Simulation summary

Task: estimate the HSE result for trigonal AgTlGeF6 in P312, trigonal.
Answer: computed bandgap 5.17 eV

Task: estimate the HSE result for monoclinic Ca2YSe3 in C2/m, monoclinic.
Answer: computed bandgap 0.00 eV

Q: What does r²SCAN give for monoclinic TiZn2Si in C2/m, monoclinic?
A: The computed bandgap is 0.00 eV.

Q: What does DFT-LDA give for In3AlSb4 in I-42m?
A: The computed bandgap is 0.18 eV.

Q: What does evGW0@r²SCAN give for trigonal CdAgCl3 in P-31m, trigonal?
A: The computed bandgap is 4.54 eV.

Task: estimate the QSGW result for trigonal BeZn3S3Te in P3m1, trigonal.
Answer: computed bandgap 2.08 eV

Q: What does PBEsol+DMFT give for Nb3In in Pm-3n (at 12 GPa)?
A: The computed bandgap is 0.00 eV.
Experiment gives Nb3In (Pm-3n) at ambient pressure a band gap of 0 eV (a metal, no gap).

Task: estimate the HSE result for orthorhombic Al2BP3 in Imm2, orthorhombic (+1.5% biaxial strain parallel to (001)).
Answer: computed bandgap 1.58 eV

Task: estimate the HSE12s result for trigonal SrLaAu2P2 in P-3m1, trigonal (ε = -3.6% along [11-20], all other strain components zero).
Answer: computed bandgap 0.00 eV

Task: estimate the GGA-PBEsol result for tetragonal MgGa2SiN4 in I-42m, tetragonal.
Answer: computed bandgap 2.78 eV

Q: What does PBE0 give for MgCd2ZnTe4 in R3m?
A: The computed bandgap is 2.38 eV.

Q: What does LC-ωPBE give for Y2Sc3N5 in C2/m?
A: The computed bandgap is 5.62 eV.

Q: What does PBE0 give for hexagonal LaCuO2 in P6_3/mmc, hexagonal?
A: The computed bandgap is 4.66 eV.

Q: What does AK13 give for In2AlAsSb2 in P3m1?
A: The computed bandgap is 0.32 eV.

Q: What does HSE06+D3(BJ) give for monoclinic InGaSb2Se2 in Pm, monoclinic?
A: The computed bandgap is 1.32 eV.

Q: What does sX-LDA give for tetragonal CaMg5N2Bi2 in I4/mmm, tetragonal?
A: The computed bandgap is 0.44 eV.

Q: What does HSE give for orthorhombic ordered In0.5Al0.5Bi in Pmmn, orthorhombic (lattice parameters set to InAlSb2 values) (remark: doubtful: it relaxed to a cell whose proportions differ from the given one's by over 8%)?
A: The computed bandgap is 0.00 eV.

Q: What does HSEsol give for trigonal SrRuTeO6 in P312, trigonal (ε = -2.4% along [0001], all other strain components zero)?
A: The computed bandgap is 1.78 eV.

Task: estimate the TASK result for orthorhombic CaInI3 in Cmcm, orthorhombic.
Answer: computed bandgap 4.43 eV

Task: estimate the r²SCAN result for tetragonal PtAu in P4/nmm, tetragonal.
Answer: computed bandgap 0.00 eV
Experiment gives Au0.5Pt0.5 (alloy) a band gap of 0 eV (metallic, no gap).

Task: estimate the HISS result for HfZr3Hg2 in P4mm.
Answer: computed bandgap 0.00 eV

Task: estimate the DD-RSH-CAM result for BaWSe4 in I41/amd (-1% biaxial strain in the (001) plane).
Answer: computed bandgap 2.17 eV

Q: What does HSE give for cubic ordered Hf0.5Zr0.5Mn2 in F-43m, cubic (under uniaxial strain of -0.5% in the [110] direction)?
A: The computed bandgap is 0.00 eV.

Task: estimate the HISS result for orthorhombic YRhNi in Imma, orthorhombic.
Answer: computed bandgap 0.00 eV

Task: estimate the DFT-LDA result for orthorhombic MoAl2 in Cmcm, orthorhombic.
Answer: computed bandgap 0.00 eV
Measurements on MoAl2 (phase not stated) find a band gap of 0 eV (metallic, no gap).

Task: estimate the MS2 result for InNbO4 in I-4m2.
Answer: computed bandgap 2.34 eV

Q: What does rSCAN give for Cu2Zn3 in P-3m1?
A: The computed bandgap is 0.00 eV.

Q: What does HSE give for orthorhombic Mn2FeNi in Pmm2, orthorhombic?
A: The computed bandgap is 0.00 eV.

Q: What does HISS give for tetragonal Cu6S2Se in I4/mmm, tetragonal?
A: The computed bandgap is 0.72 eV.

Task: estimate the r²SCAN+rVV10 result for tetragonal CaYPd2 in P4/mmm, tetragonal.
Answer: computed bandgap 0.00 eV

Q: What does HSE06+D3 give for triclinic SeTe2 in P1, triclinic (+0.5% biaxial strain parallel to (001))?
A: The computed bandgap is 1.16 eV.

Q: What does DD-RSH-CAM give for alpha-PbO2-type SiO2?
A: The computed bandgap is 9.93 eV.
Experimentally, SiO2 (quartz, P3121) has a band gap of 9.0 eV (approximate).